{"formula": "orthorhombic ordered Hf3Te0.5Se1.5", "sg": "Amm2", "case": "ε_biax = +1% in the (001) plane", "xc": "MVS", "N(E) within ~0.2 eV of EF [states/eV per atom]": 0.299}
{"formula": "Sc2RhZn", "sg": "P4/mmm", "xc": "r2SCAN+rVV10", "N(E) within ~0.2 eV of EF [states/eV per atom]": 0.506}
{"formula": "CrB-type NbB", "sg": "Cmcm", "case": "(010) plane strained biaxially by +4.5%, remaining dimensions unchanged", "xc": "DFT-PBEsol", "N(E) within ~0.2 eV of EF [states/eV per atom]": 0.243, "⟨vF⟩ [10⁵ m/s]": 5.338, "strain energy [meV/atom]": 89.29, "mean biaxial stress (tension positive) [GPa]": 25.57}
{"formula": "hexagonal Cu3Ni2Zr", "sg": "P6/mmm", "xc": "DFT (LDA)", "N(E) within ~0.2 eV of EF [states/eV per atom]": 0.561}
{"formula": "trigonal InCuSb", "sg": "P3m1", "case": "using the AuInSb cell parameters", "xc": "OFR2", "remark": "doubtful: it relaxed to a cell whose proportions differ from the given one's by over 8%", "N(E) within ~0.2 eV of EF [states/eV per atom]": 0.512, "⟨vF⟩ [10⁵ m/s]": 8.544}
{"formula": "orthorhombic AlRu2Sc2", "sg": "Immm", "case": "ε_biax = +0.8% in the (001) plane", "xc": "DFT-r2SCAN", "N(E) within ~0.2 eV of EF [states/eV per atom]": 0.608, "strain energy [meV/atom]": 1.822, "mean biaxial stress (tension positive) [GPa]": 2.118}
{"formula": "tetragonal Sn2YMg", "sg": "P4/mmm", "case": "+1.5% shear, axes [001] and [110]", "xc": "HISS", "N(E) within ~0.2 eV of EF [states/eV per atom]": 0.442, "⟨vF⟩ [10⁵ m/s]": 7.242, "strain energy [meV/atom]": 0.463, "shearing stress (τ) [GPa]": 0.310}
{"formula": "hexagonal Rh6TiW", "sg": "P-6m2", "xc": "WC", "N(E) within ~0.2 eV of EF [states/eV per atom]": 0.692}
{"formula": "RhPt2Cu", "sg": "Pmmm", "case": "on the lattice of CoPt2Cu", "xc": "DFT-r2SCAN", "N(E) within ~0.2 eV of EF [states/eV per atom]": 1.201, "⟨vF⟩ [10⁵ m/s]": 2.913}
{"formula": "cubic GaSc3O", "sg": "Pm-3m", "xc": "WC", "N(E) within ~0.2 eV of EF [states/eV per atom]": 0.579}
{"formula": "orthorhombic AlAg4", "sg": "Immm", "case": "pressurized to 5 GPa", "xc": "WC", "N(E) within ~0.2 eV of EF [states/eV per atom]": 0.236}
{"formula": "Mg4Ag3In", "sg": "P4/mmm", "xc": "vdW-DF-C09", "N(E) within ~0.2 eV of EF [states/eV per atom]": 0.261}
{"formula": "A15 Mo3Si", "sg": "Pm-3n", "xc": "DFT-HSE06", "N(E) within ~0.2 eV of EF [states/eV per atom]": 0.342}
{"formula": "trigonal TiNb2SiC4", "sg": "P3m1", "case": "+3% shear, axes [1-100] and [0001]", "xc": "DFT-r2SCAN", "N(E) within ~0.2 eV of EF [states/eV per atom]": 0.431, "strain energy [meV/atom]": 2.140, "shearing stress (τ) [GPa]": 1.854}
{"formula": "Ti2NbCu", "sg": "Fm-3m", "case": "on the lattice of Ti2NbPd", "xc": "DFT-HSE06", "N(E) within ~0.2 eV of EF [states/eV per atom]": 0.814, "⟨vF⟩ [10⁵ m/s]": 2.965}
{"formula": "β-Ni4Mo", "xc": "revTPSS", "N(E) within ~0.2 eV of EF [states/eV per atom]": 1.033}